SCAN gives a neutral Si-on-C antisite in SiC (P63/mmc) (36-atom cell) a mean density of states in a window of roughly ±0.4 eV centred on E_F of 0.104 states/eV per atom. GGA-PBEsol predicts that a neutral Sn vacancy (12-fold site) in La3Co4Sn13 (Pm-3n) (40-atom cell) has an average nearest-neighbor outward relaxation at the defect site of 0.031 Å and a maximum atomic displacement in the host lattice of 0.041 Å. GGA-PBEsol gives P substituting for N in TaNbN2 (P-6m2) (1 in 18) a mean density of states in a window of roughly ±0.4 eV centred on E_F of 0.218 states/eV per atom. r²SCAN gives ordered TiW0.5Mo0.5Si2 (Pmm2, orthorhombic) a heat of formation of -0.31 eV per atom.